Q: What does r²SCAN give for rhombohedral YMg(CN<sub>2</sub>)N (No. 160)?
A: The calculated band gap is 3.40 eV.

Task: estimate the r²SCAN result for tetragonal FeAl<sub>4</sub>N<sub>5</sub> (No. 82).
Answer: largest atomic moment 3.58 μB, magnetisation 0.00 T and lead of parallel spins over the best other order -10 meV per magnetic atom

Q: What does r²SCAN+U give for monoclinic vanadium dioxide fluoride (VO<sub>2</sub>F) (No. 12)?
A: The static dielectric constant is 45.2.

Q: What does PBEsol give for NiCuAl3 (Cmcm)?
A: The resistivity at 300 K of a square wire 8 nm wide is 18.0 μΩ cm.

Q: What does r²SCAN give for monoclinic Na<sub>6</sub>Cu<sub>3</sub>Ti<sub>2</sub>SnO<sub>12</sub> (No. 12)?
A: The lowest optical vibration at Γ is 119 cm⁻¹.

Q: What does r²SCAN+rVV10 give for orthorhombic Li<sub>2</sub>Zn<sub>2</sub>InGa<sub>5</sub>As<sub>8</sub>(010) surface (No. 25)?
A: The ionization potential is 4.51 eV.

Task: estimate the r²SCAN result for hexagonal AlSi<sub>2</sub>C<sub>2</sub>N (No. 186).
Answer: density 3.24 g/cm³, energy above competing phases 35 meV/atom and cohesive energy 6.20 eV/atom

Task: estimate the r²SCAN, from the optical spectrum result for trigonal La<sub>3</sub>CuNi<sub>2</sub>O<sub>9</sub> (No. 165) (wavelength: 633, thickness: 10).
Answer: plasma energy of the free electrons 2.80 eV